At the r²SCAN level, In4Al2P3As3 (Cm) shows a mean distance from Al to its 4 nearest neighbours of 2.460 Å.